crystal	space group	case	functional	lowest optical phonon at the zone centre (negative if imaginary) [cm⁻¹]
In$_{4}$BSb$_{5}$	R-3m	-	PET-MAD-S 1.6 (machine-learned potential)	-185.4
Au3Li4	Immm	-	PET-OMat-S (machine-learned potential)	26.21
In$_{2}$S$_{2}$Se	R-3m	-	PET-MAD-S 1.6+D3(BJ) (machine-learned potential)	-51.14
C$_{4}$H$_{6}$O$_{2}$Se$_{2}$	P-1	constrained to the C$_{4}$H$_{6}$O$_{2}$S$_{2}$ lattice	r2SCAN+D3(BJ)	50.52